* Ca3ScIn12 (P4/mmm): DFT-r2SCAN scandium 3d occupation number per atom 2.0, E_F-referenced center of mass of the occupied Sc 3d partial DOS -1.64 eV, indium 5s occupation number per atom 1.3, E_F-referenced center of mass of the occupied In 5s partial DOS -5.22 eV, indium 5p occupation number per atom 2.1, E_F-referenced center of mass of the occupied In 5p partial DOS -2.92 eV
* BaCaCoO₄ (P2₁/m): DFT-HSE06 computed E_g 3.25 eV
* Hf₂IrPd (Fm3̄m): DFT-r2SCAN ε_1 at 633 nm -8.6, Im(ε) at 633 nm 8.6
* ScGa (Pm-3m): DFT-r2SCAN orbital-resolved DOS at E_F for Sc 3d (eV⁻¹ per Sc atom) 0.58, orbital-resolved DOS at E_F for Ga 4s (eV⁻¹ per Ga atom) 0.038, orbital-resolved DOS at E_F for Ga 4p (eV⁻¹ per Ga atom) 0.12
* MoO(HSO₄)(SO₄) (P2₁/c): r2SCAN+U+rVV10 net spin moment 0.00 μB/atom
* NbAuAl (P6₃/mmc): DFT-r2SCAN net spin moment 0.00 μB/atom
* FeReF₆ (C2/m): r2SCAN+U spontaneous magnetization 0.10 T
* VCuZn₆ (Amm2): DFT-r2SCAN avg. Bader vol. (V) 11.9 Å³, avg. Bader vol. (Cu) 13.6 Å³, avg. Bader vol. (Zn) 14.1 Å³
* LaAl₈ (I4/mmm): DFT-r2SCAN reflectivity at 450 nm 78 %, reflectivity at 550 nm 76 %, reflectivity at 633 nm 78 %, reflectivity at 650 nm 79 %
* Mg₂Au₃Al₅ (Cmc2₁): DFT-r2SCAN first-neighbor distance r(Au–Al) 2.54 Å, first-neighbor distance r(Mg–Au) 2.72 Å
* Sc₃In₃TiSe₈ (R3̄m): r2SCAN+rVV10 scandium 3d occupation number per atom 1.7, indium 5s occupation number per atom 1.7, E_F-referenced center of mass of the occupied In 5s partial DOS -3.85 eV, indium 5p occupation number per atom 1.1, titanium 3d occupation number per atom 2.6, E_F-referenced center of mass of the occupied Ti 3d partial DOS -3.22 eV
* Al₂GeO (I4̄2d): DFT-r2SCAN (remark: elastically unstable) crystal density 3.76 g/cm3
* Ca₃Sb₂ (Pnma): r2SCAN+rVV10 shifted to the HSE06 gap real part of the refractive index for E ∥ a at 589 nm 4.03, refractive index at 589 nm for light polarized along b 3.64, refractive index n_c at 589 nm 4.15
* Hf2TiNiPd3As4 (Pm): DFT-r2SCAN mean atomic volume 17.1 Å^3/atom
* Na₃Rh(NO₂)₆ (R3̄m): DFT-r2SCAN average Bader charge of Na 0.91 e, average Bader charge of Rh 1.18 e, average Bader charge of N 0.50 e, average Bader charge of O -0.57 e
* AmMoO₆ (P2₁/c): DFT-r2SCAN size of the spin moment per americium atom with spin-orbit interaction included 2.37 μB, net spin moment with SOC 1.42 μB per formula unit
* Zr₃Ir₂PdZnIn₂ (Amm2): DFT-r2SCAN stiffness matrix element C11 149 GPa, stiffness matrix element C12 127 GPa, stiffness matrix element C13 132 GPa, stiffness matrix element C22 229 GPa, stiffness matrix element C23 115 GPa, stiffness matrix element C33 237 GPa
* YRhGe₃ (Pmn2₁): DFT-r2SCAN ε_1 at 633 nm 2.4, Im(ε) at 633 nm 23
* LaIrZn₂ (Cmcm): DFT-r2SCAN zinc 3d occupation number per atom 10, E_F-referenced center of mass of the occupied Zn 3d partial DOS -7.19 eV
* Li₃CoO₃ (P1̄): DFT-HSE06 computed minimum direct band gap 3.41 eV
* Sc6Ru5Pt (Immm): DFT-r2SCAN first-neighbor distance r(Sc–Ru) 2.75 Å, first-neighbor distance r(Sc–Pt) 2.80 Å
* CaP₃ (C2/m): DFT-r2SCAN absorptive part of the interband relative permittivity at 3 eV 11, absorptive part of the interband relative permittivity at 5 eV 13
* Cs₂U(PO₄)₂ (P3̄m1): r2SCAN+U conduction-band effective mass 11.00 m_0
* MoPt₆Au (P4/mmm): DFT-r2SCAN DOS at E_F with SOC 0.82 per eV per atom